* lone Mo adatom on the Au-alloyed Ru(0001) surface, with Au in 25% of top-layer sites: RPBE (remark: the same calculation in r2SCAN+rVV10 missed its lab check on metal adatoms; the added element's arrangement is assumed) E$_b$ of the adatom relative to the free atom (negative = bound) -4.895 eV
* Mo(110) (clean surface), reaction Mo(cht)(CO)3 → Mo(cht)(CO)2* + CO* (Mo(cht)(CO)3 = tricarbonyl(cycloheptatriene)molybdenum) at a full inhibitor layer of pyridine (bound by pyridine → C5H4N* + ½ H2; 4.6 per nm²), less one molecule per cell,, 1.54 nm² cell, gas at 10 Pa: transition-state theory on rev-vdW-DF2//r2SCAN+rVV10 (remark: not checked against measurements; from a constrained structure, not a true saddle; the inhibitors move aside, over an unknown barrier; the top may be a constrained point on the way into the layer; with estimated vibrations) Arrhenius activation energy referenced to the adsorbed state at 250 °C 1.47 eV, log10 of the rate constant from the adsorbed state in s⁻¹ at 250 °C -3.5, decadic logarithm of the reaction probability per incident molecule at 250 °C -16.1
* ferroelectric Pca2_1 ZrO$_2$(111) film sandwiched between Ti(0001) electrodes under short-circuit conditions, 6 cation planes thick, hcp Ti strained to fit the film, single domain, polarization counted from cubic fluorite: RPBE on r2SCAN+rVV10 geometries (remark: not checked against measurements; the electrode is strained by up to 7.4%; an electrode reconstructed; an interface reacted) out-of-plane electric field in the film (negative when opposite to the polarization) 0.6 MV/cm
* Pt on Ti's site in amorphous TiN, mean over sites: RPBE on r2SCAN geometries (remark: not checked against measurements; a learned potential made the glass) E$_{sub}$ with μ_Pt and μ_Ti set to the bulk elements 2.98 eV
* amorphous InGaZnO$_4$ quenched at 3 K/ps, Ga atom (bonded to 5 O; 2.74 Å from the defect) at an O vacancy holding one H (charge +1; as H on metal; the missing O was bonded to 3 In and 1 Zn; nearest metals In at 2.1 Å, In at 2.1 Å, In at 2.5 Å, Zn at 2.7 Å and Ga at 3.1 Å): LAK on r2SCAN geometries (remark: such values missed their lab check; a learned potential made the glass) NQCC C_Q for Ga-71 21.0 MHz
* CoSi$_2$ [Fm$\bar{3}$m, cubic], fluorite-type structure, in biaxial tension in (110), equal strains in the plane, free along its normal: r2SCAN effective elastic constant of the slowest sound wave at a biaxial strain of 4% 24.6 GPa
* gas-phase reaction CrF2 → CrF + F: a collision-limit estimate on ωB97M-V//PBE0-D3(BJ) (remark: not checked against measurements) log10(k∞,max/s⁻¹) at 200 °C -38.9, log10(k∞,max/s⁻¹) at 300 °C -29.3, log10(k∞,max/s⁻¹) at 400 °C -22.6
* first transition state in the aqueous cleavage of the Si-H bond of Si(SiH3)2(OH)-H (a cluster model of silicon) by water, 3 further explicit waters, in pure water, associative path; at this point: Si-O forms and 2 H transfers: B3LYP-D4/C-PCM d(Si–H) for the bond to the leaving group 1.573 Å, magnitude of the unstable-mode frequency 675 cm⁻¹, Si-O distance (forming bond) 1.850 Å, entering group–reaction centre–leaving group angle 173 degrees
* CaNiIn2 [Cmcm], r2SCAN structure, axes a < c < b: LAK + Boltzmann transport with a constant relaxation time (remark: the same calculation in r2SCAN missed its lab check on Hall coefficients for a constant mean free path; a component's sign depends on the scattering that is assumed) low-field Hall coefficient R$_0$ for H ∥ a at T = 295 K 0.993 ×10⁻¹⁰ m³/C, 295 K ordinary Hall coeff. (low field, B along b, − for electrons, + for holes) 3.14 ×10⁻¹⁰ m³/C, ordinary weak-field Hall coefficient at 295 K with the field along the c axis (negative for electron-like carriers) -0.148 ×10⁻¹⁰ m³/C, low-field ordinary Hall constant at 295 K, averaged over field directions (positive if hole-like) 1.33 ×10⁻¹⁰ m³/C
* alpha-quartz SiO$_2$, interstitial B, in its lowest form at each charge: HSE06 (remark: not checked against measurements) trace of the relaxation volume tensor for q = -1, E$_F$ at the VBM 27.4 Å³, charge-state -1 relaxation volume, Fermi level pinned to the conduction band edge 10.6 Å³, dE_f/dε_∥ ((001) biaxial strain, tension positive, charge state -1, E$_F$ = E$_{VBM}$) -123 meV/%, minimum ∂E$_{form}$/∂ε over orientations, uniaxial tension along [100] with lateral relaxation, charge state -1, Fermi level at E$_v$ -90 meV/%, maximum strain derivative of the defect formation energy over orientations, uniaxial tension along [100], charge state -1, Fermi level at the VBM -35 meV/%
* gaseous AlH(NH2)2, name: diamidohydridoaluminium: B2GP-PLYP-D3(BJ)//ωB97X-D3(BJ) (remark: not checked against measurements) adiabatic ionization energy (AIE) 9.17 eV
* amorphous HfO$_2$ with 6.7 OH per 100 Å² of surface, (tert-butyl)phosphine adsorbed, 1.19 nm² cell, gas at 10 Pa: transition-state theory on HSE06-D3(BJ)//r2SCAN+rVV10 (remark: not checked against measurements; one patch of a glass that a learned potential made) log10 θ$_{eq}$ of the intact molecule at 250 °C, neglecting reactions -1.9
* non-crystalline In-Ga oxide of metal composition In:Ga = 2:1, O atom (neighbours Ga at 1.94 Å (which has 5 O), In at 2.01 Å (5 O), In at 2.06 Å (4 O); 3.83 Å from the defect) at interstitial H (charge -1; as H on metal; nearest metals In at 1.9 Å, In at 1.9 Å, In at 2.8 Å, In at 3.0 Å and In at 3.3 Å): r2SCAN ΔSCF (remark: not checked against measurements; a learned potential made the glass; usually not the lowest form at this charge; includes a lasting rearrangement of the glass; without the cell's charged background, about 0.2 eV higher per unit of positive charge) O 1s binding energy relative to the average for oxygen in the defect-free film -0.32 eV
* Cl occupying the oxygen site in amorphous 1:1:2 In-Ga-Zn oxide, at an O site originally bonded to Ga at 1.88 Å, Zn at 2.02 Å, Zn at 2.07 Å, Zn at 2.08 Å, Fermi level at the conduction band minimum, against ½Cl2 and ½O2: DD-PBE0 (remark: a learned potential made the glass; not checked against measurements; one site in one model; may include the glass's own relaxation) E$_{form}$, charge state +1 2.31 eV, E$_{form}$, charge state -1 3.86 eV
* zinc-blende GaAs [F-43m], La migration by the interstitial mechanism, path: the lowest for long-range travel, charge +3: r2SCAN (remark: this method missed its lab check) migration barrier at a hydrostatic volumetric strain of -1.5% 1.285 eV, migration barrier at a hydrostatic volumetric strain of +1.5% 1.237 eV, migration energy at -2% biaxial strain in the (001) plane for the most favorable orientation 1.152 eV, migration energy at +2% biaxial strain in the (001) plane for the most favorable orientation 1.142 eV, E$_m$ under [110] uniaxial stress at -1% strain (most favourable orientation) 1.194 eV, E$_m$ under [110] uniaxial stress at +1% strain (most favourable orientation) 1.226 eV
* gas-phase dissociative electron attachment e⁻ + GeH3(OMe) → GeH3⁻ + OCH3: ωB97M-V//ωB97X-D3(BJ) (remark: not checked against measurements) thermodynamic threshold (T = 0 K) 2.00 eV
* the gas-phase reaction BMe2(SiH3) → BMe2 + SiH3: a collision-limit estimate on CCSD(T)//PBE0-D3(BJ) (remark: not checked against measurements) log10(k∞,max/s⁻¹) at 200 °C -20.6, log10(k∞,max/s⁻¹) at 300 °C -13.9, log10(k∞,max/s⁻¹) at 400 °C -9.2
* clean In$_2$O$_3$(111), bixbyite (D5_3) structure, ligand transfer O* + TiF4 → O-TiF3* + F*, which hands F to a top In atom (originally bonded to 5 O), 1.78 nm² cell: r2SCAN+rVV10 (remark: not checked against measurements; a higher saddle may lie on the way; the ligand ends on another atom) activation energy E$_a$, referenced to the adsorbed state 0.50 eV, relative energy of the transition state, with the separated reactants as zero -1.45 eV, activation energy of the reverse reaction 0.11 eV
* In-Ga-Zn oxide (amorphous, 1:1:4 metal atomic ratio), Zn atom (bonded to 5 O; 3.96 Å from the defect) at interstitial H (charge +1; as a hydroxyl; nearest metals In at 2.5 Å, Zn at 2.5 Å, Zn at 2.5 Å, Zn at 2.7 Å and In at 2.8 Å): r2SCAN (remark: such values missed their lab check; a learned potential made the glass; includes a lasting rearrangement of the glass) ⁶⁷Zn NMR quadrupolar coupling parameter C_Q 15.6 MHz, asymmetry parameter of the nuclear quadrupole interaction 0.57
* gas-phase dissociative electron attachment e⁻ + IrMe(CO) → Ir(CO) + CH3⁻: r2SCAN-D4//ωB97X-D3(BJ) (remark: not checked against measurements) thermodynamic threshold (T = 0 K) 2.49 eV
* ferroelectric orthorhombic ZrO$_2$, Ti substituting for Zr: HSE06 (remark: less sure for a partly filled d or f shell; the host's gap may be too narrow; this method missed its lab check) (-1/0) thermodynamic transition level above the valence band edge 3.73 eV, (-1/0) thermodynamic transition level below the conduction band edge 1.79 eV, (-2/-1) thermodynamic transition level above the valence band edge 4.96 eV, (-2/-1) thermodynamic transition level below the conduction band edge 0.57 eV
* the reaction cyclo[CH(O)CHCHCHCH]* → cyclo[CCHCH(O)CHCH]* + H* on Ir(211): harmonic transition-state theory on RPBE//rev-vdW-DF2 200 °C forward rate constant, log10(k/s⁻¹) 3.2, 300 °C forward rate constant, log10(k/s⁻¹) 4.9, 400 °C forward rate constant, log10(k/s⁻¹) 6.2, log10 of the reverse rate constant in s⁻¹ at 300 °C, per site at unit coverages 8.1
* the gas-phase ligand exchange AlH(CH3)2 + Zn(C2H5)2 → Al(C2H5)(CH3)2 + ZnH(C2H5): ωB97X-D3(BJ) entropy change of the reaction at 298 K and 1 bar -1.9 J/(mol K), ΣZPE(products) − ΣZPE(reactants) -0.4 kJ mol⁻¹
* the reaction Me-amd* → CH3NC(CH3)NCH2* + H* on Al/Ir-terminated IrAl(110), Me-amd: N,N'-dimethylacetamidinate: r2SCAN+rVV10//rev-vdW-DF2 (remark: the same calculation in rev-vdW-DF2 missed its lab check) E$_a$ from the adsorbed reactant 0.64 eV
* bare Rh(111), surface Rh atom (bonded to 9 Rh, and to F of the adsorbate; level with the adsorbate-free surface's top heavy atom; one of 8 alike) beside reacted NF3 (split into N (on Rh) and 3 × F (on Rh)), coverage 1.01 per nm²: r2SCAN ΔSCF on r2SCAN+rVV10 geometries (remark: its lab check passed, but had no case like this; other products may be lower) Rh 3d5/2 BE (vs. E$_F$, one-point calibration to experiment) 306.86 eV, Rh 3d5/2 CLS relative to the substrate component -0.36 eV, Rh 3d5/2 core-level shift excluding final-state screening, relative to the same line of the substrate -0.42 eV, Rh 3d5/2 final-state shift vs. the substrate line 0.06 eV
* the reaction OCHNCHC(O)O* → OCHNCHCO* + O* on Cu(111): RPBE//rev-vdW-DF2 E$_a$ from the adsorbed reactant 0.83 eV
* amorphous WO$_3$ with an OH density of 4.1 nm⁻², as a model of native W oxide, reaction Ru(dmbd)(CO)3 → Ru(dmbd)(CO)2* + CO (Ru(dmbd)(CO)3 = tricarbonyl(2,3-dimethylbutadiene)ruthenium), 1.46 nm² cell, gas at 10 Pa: transition-state theory on optB88-vdW//r2SCAN+rVV10 (remark: r2SCAN+rVV10 missed its lab check on sticking probabilities; a lower path may exist; one patch of a glass that a learned potential made) Arrhenius activation energy referenced to the adsorbed state at 250 °C 1.52 eV, log10 of the rate constant from the adsorbed state in s⁻¹ at 250 °C -1.2, base-10 logarithm of the reverse rate coefficient in s⁻¹ at 250 °C 11.4, decadic logarithm of the reaction probability per incident molecule at 250 °C -10.9
* gaseous GeCl3Br, name: bromotrichlorogermane: PBE0-D3(BJ)//ωB97X-D3(BJ) (remark: not checked against measurements) adiabatic ionization energy (AIE) 10.68 eV, vertical electron affinity EA_v 0.97 eV, adiabatic electron affinity (AEA) 2.12 eV, VDE of the anion 3.53 eV
* the gas-phase dissociation ScCl2(OMe)⁺ → ScCl(OMe) + Cl⁺: ωB97M-V//ωB97X-D3(BJ) (remark: not checked against measurements) energy change on dissociation at 0 K 8.13 eV
* gas-phase reaction [NiBr2]2 → 2 NiBr2: PBE0-D3(BJ) (remark: not checked against measurements; a ground state's spin is unsure) enthalpy change of dissociation at 298 K 131.8 kJ mol⁻¹, entropy change of the reaction at 298 K and 1 bar 149 J/(mol K)
* Si(111), with one H on each top Si atom, then modified (added H: 3.5 per nm²), recoil ejection of SiH2 from the surface, kick along the outward normal to the group SiH2 as a whole, which has 2 Si-Si bonds to the surface and whose Si lies 0.94 Å below the highest atom, 1.15 nm² cell at 0 K, one trajectory after a recoil of 6.554 eV: r2SCAN molecular dynamics largest force drawing SiH$_2$ back toward the surface 3.43 eV/Å, vertical displacement of SiH$_2$ at maximum force 1.13 Å, outgoing polar angle θ$_{out}$ of SiH$_2$ at the point of escape 8 degrees, in-plane translational energy of SiH$_2$ on leaving the surface 0.01 eV, internal kinetic energy E$_{kin}$,int of SiH$_2$ on clearing the surface 0.00 eV, slab KE as the SiH$_2$ fragment clears the surface 0.50 eV
* gaseous RhCl(OH)⁺, triplet, cation of: chloro(hydroxo)rhodium: PBE0-D3(BJ)//ωB97X-D3(BJ) (remark: the singlet is spin-contaminated, so the true gap may differ much) S–T gap E$_{singlet}$ − E$_{triplet}$ (without ZPVE) 0.17 eV